Simulation summary

| Compound | Space group | Functional | Result |
|---|---|---|---|
| BaCO3 | C2/c | DFT (r2SCAN) | energy separation between the two highest valence bands 0.21 eV |
| WVP$_{2}$ | Pmc2$_{1}$ | DFT (r2SCAN) | V$_{zz}$ at the V nucleus 2.61 ×10²¹ V/m²; vanadium electric field gradient (EFG) asymmetry parameter 0.82; V quadrupolar coupling magnitude 3.28 MHz; highest zero-field quadrupole resonance frequency of the V nuclei 0.654 MHz; V$_{zz}$ at the W nucleus 17.2 ×10²¹ V/m²; tungsten electric field gradient (EFG) asymmetry parameter 0.29 |
| C$_{12}$H$_{9}$CdCl$_{2}$N$_{3}$ | P-1 | r2SCAN+rVV10 | energy separation between the two highest valence bands 0.18 eV |
| C8H8N2Na2O14U | P-1 | r2SCAN with spin–orbit coupling | r2SCAN band gap with spin-orbit coupling 1.98 eV |
| Ga$_{3}$Y$_{8}$Te$_{4}$S | R-3m | r2SCAN+rVV10 | mean atoms-in-molecules (AIM) basin volume for Y 17.0 Å³; mean atoms-in-molecules (AIM) basin volume for Ga 35.1 Å³; mean atoms-in-molecules (AIM) basin volume for Te 39.6 Å³; mean atoms-in-molecules (AIM) basin volume for S 30.0 Å³ |
| La2ZnSi2 | C2/m | DFT (r2SCAN) | heat of formation -0.72 eV atom⁻¹ |
| Mg5PtAu4 | P4/mmm | DFT (r2SCAN) | calculated band gap 0.00 eV |
| VInBaF$_{6}$ | P3m1 | r2SCAN+U | V/N 15.1 Å^3/atom |
| Rh$_{4}$CrMg$_{3}$ | P4/mmm | DFT (r2SCAN) | ρ × λ (worst axis) 12.6 ×10⁻¹⁶ Ω m² |
| Sn$_{2}$RuLa | Cmcm | DFT (r2SCAN) | σ$_{abs}$/V for a small spherical nanoparticle in water at λ = 400–700 nm 18 μm²/μm³; σ$_{abs}$/V for a small spherical nanoparticle in water at λ = 700–1350 nm 7.9 μm²/μm³ |
| Fe$_{4}$GdSrC$_{4}$ | P4/mmm | DFT (r2SCAN) | Im ε$_{inter}$ at ħω = 0.5 eV 40; Im ε$_{inter}$ at ħω = 0.75 eV 35; Im ε$_{inter}$ at ħω = 1 eV 27; Im ε$_{inter}$ at ħω = 1.25 eV 20; Im ε$_{inter}$ at ħω = 1.5 eV 20; Im ε$_{inter}$ at ħω = 2 eV 15 |
| Cu$_{3}$Ni$_{2}$La$_{2}$ | C2/m | DFT (r2SCAN) | Cu 3d orbital occupancy per atom 9.7; mean energy of the filled copper 3d states measured from the Fermi level -3.20 eV |
| Cs2Cu3F8 | C2/m | r2SCAN shifted to the HSE06 gap | lowest photon energy with direct absorption coefficient α$_{dir}$ ≥ 1 μm⁻¹ 5.29 eV; calculated absorption onset energy minus bandgap 0.80 eV; lowest photon energy with direct absorption coefficient α$_{dir}$ ≥ 10 μm⁻¹ 5.32 eV; direct optical absorption coefficient α at λ = 589 nm 0.00 per μm; theoretical maximum power conversion efficiency of a 0.5 μm thick solar cell from direct absorption 0.0 % |
| V2GaAl2 | C2/c | DFT (r2SCAN) | elastic modulus c$_{11}$ 194 GPa; elastic modulus c$_{12}$ 61.3 GPa; elastic modulus c$_{13}$ 48.6 GPa; elastic modulus c$_{22}$ 238 GPa; elastic modulus c$_{23}$ 93.2 GPa; elastic modulus c$_{33}$ 174 GPa |
| Ga$_{2}$BaGeSe$_{6}$ | C2/c | r2SCAN+rVV10 | heat of formation -0.89 eV atom⁻¹ |
| PbSiSe$_{3}$ | C2/m | r2SCAN+rVV10 | calculated lowest direct bandgap including spin-orbit interaction 1.73 eV |